| crystal | method | remark | result |
|---|---|---|---|
| a-Ti0.6Ga0.4O1.8/GaN interface | dielectric-dependent PBE0 | a learned potential made the glass | theoretical insulator gap 5.156 eV |
| Cu(111) on SrF2(111) (fluorite structure) | r²SCAN+rVV10 | - | spacing 2.42 Å |
| hexagonal MnTe(11-20)/tetragonal HgCdTe2(100) [zincblende (110)] interface | r²SCAN+rVV10 with HSE06 band edges | - | valence offset (film less substrate) 0.20 eV; conduction offset (film less substrate) 0.84 eV |
| junction between Si0.53125Ge0.46875 and Si0.40625Ge0.59375, pseudomorphic on Ge(001) | HSE06 + spin-orbit coupling | - | electron barrier from the first layer into the second 0.129 eV; hole barrier from the first layer into the second -0.065 eV; theoretical first layer's gap 0.646 eV; theoretical second layer's gap 0.710 eV |